First-principles data

Crystal  Symmetry  System  Method  Remark  Formation enthalpy [eV per atom]
MnPtNi6  #123  1:1 superlattice  OFR2  doubtful: it includes the strain energy of another functional's geometry  -0.08
A15 V3Ir  Pm-3n  -  AM05  doubtful: it includes the strain energy of another functional's geometry  -0.50